{"formula": "ordered In0.875Ga0.125Se0.875S0.125", "sg": "#6", "case": "neutral indium monovacancy (site 2 of 7), 32-atom cell, from the pure elements", "xc": "r2SCAN+D4", "formation enthalpy [eV]": 2.9}
{"formula": "CsRbAg6TeS3", "sg": "Cm", "xc": "MACE-MPA-0 (machine-learned potential)", "G_H [GPa]": 6.04, "Young's modulus (Voigt–Reuss–Hill average) [GPa]": 15.65, "maximum phonon frequency at Γ (simulation cell) [1/cm]": 342.4, "ΔH_mix relative to CsRbAg6Te4 (C2/m) and CsRbAg6S4 (C2/m) [meV per atom]": 1.428, "Poisson's ratio from the Hill-averaged bulk and shear moduli": 0.296, "longitudinal wave velocity of the polycrystalline aggregate [km/s]": 2.152}
{"formula": "MgCa2Sr2 (100) surface", "sg": "#139", "case": "6.2 Å film", "xc": "HSE06", "remark": "doubtful: it includes the strain energy of another functional's geometry", "E_surf [J/m^2]": 0.5}
{"formula": "GaIn4BP6", "sg": "Cm", "xc": "r2SCAN", "volume per atom [Å3/atom]": 22}
{"formula": "NiScF5", "sg": "#15", "case": "neutral nickel on the scandium site, 28-atom cell", "xc": "r2SCAN", "remark": "not the ground state", "total spin magnetic moment of the cell [Bohr magnetons]": 11, "largest on-site spin moment [Bohr magnetons]": 1.893}
{"formula": "Zn2Si3O8", "sg": "#12", "xc": "DD-r2SCANH", "computed maximum bandgap in the neighbourhood of the Fermi energy [eV]": 7.055, "computed gap between the highest occupied and lowest unoccupied levels [eV]": 7.055}
{"formula": "Pd14MnHf", "sg": "#123", "case": "neutral hafnium on the palladium site (site 2 of 5), 32-atom cell, from the pure elements", "xc": "PBEsol", "formation enthalpy [eV]": -3.2}
{"formula": "Co3Ti2Si", "sg": "#194", "case": "hafnium-on-titanium substitution, 1 in 12", "xc": "r2SCAN+rVV10", "electronic density of states near the Fermi level (within about 0.4 eV) [states/eV per atom]": 0.938}
{"formula": "Y8CoIn3", "sg": "P63mc", "xc": "HSE06", "computed gap between the highest occupied and lowest unoccupied levels [eV]": 0.000}
{"formula": "PbInRh3S2", "sg": "#166", "case": "neutral rhodium on the sulfur site, 28-atom cell, from the pure elements", "xc": "PBEsol", "formation enthalpy [eV]": 2.9}
{"formula": "Zn5CdS2Se4", "sg": "#156", "case": "neutral sulfur monovacancy (next to 3 Cd and 1 Zn), 36-atom cell, from the pure elements", "xc": "HSE06", "formation enthalpy [eV]": 2.7}
{"formula": "Ga2Mg6N (111) surface", "sg": "#225", "case": "5.0 Å film", "xc": "r2SCAN+D3(BJ)+SOC", "remark": "doubtful", "electronic density of states near the Fermi level (within about 0.2 eV) [states/eV per atom]": 0.459}
{"formula": "AlCuFe (100) surface", "sg": "#129", "case": "5.8 Å film", "xc": "HSE06", "computed bandgap [eV]": 0.0}
{"formula": "CuIr3", "sg": "#12", "case": "neutral carbon in an interstitial position, 36-atom cell", "xc": "r2SCAN+SOC", "electronic density of states near the Fermi level (within about 0.4 eV) [states/eV per atom]": 0.812}
{"formula": "PtMo2Ti3 (010) surface", "sg": "#65", "case": "6.6 Å film", "xc": "r2SCAN+SOC", "electronic density of states near the Fermi level (within about 0.2 eV) [states/eV per atom]": 1.106}
{"formula": "CaMg6VO8", "sg": "P4/mmm", "xc": "r2SCAN", "largest on-site spin moment [Bohr magnetons]": 2.375}